Calculated properties

PBEsol on HSE06 geometries predicts that Si at a substitutional site next to Mg at a substitutional site in C [Fd-3m] (charge -1, spin 1/2, about Cs symmetry, nucleus: C with 3 C at 1.45 to 1.53 Å and 1 Mg at 1.83 Å, 2.3 Å from the atom with the most spin) has an isotropic ¹³C hyperfine coupling a of 97.0 MHz, an axial ¹³C hyperfine coupling b (A∥ = a + 2b) of 32.4 MHz and a net spin on the atom (in its Voronoi cell) of 0.263 electrons.
HSE predicts that B on C's site next to Sc on Si's site in 4H-SiC [P63mc] (4H polytype, charge -1, spin 1/2, on the hexagonal site of C and the quasi-cubic site of Si, about Cs symmetry, nucleus: C with 4 Si at 1.87 to 1.89 Å, 2.97 Å from the atom with the most spin, mean of 2 alike) has an isotropic ¹³C hyperfine coupling a of 7.39 MHz, an axial ¹³C hyperfine coupling b (A∥ = a + 2b) of 1.80 MHz, a net spin on the atom (in its Voronoi cell) of 0.014 electrons, a net s spin on the atom (in its PAW sphere) of 0.001 electrons and a net p spin on the atom (in its PAW sphere) of 0.007 electrons.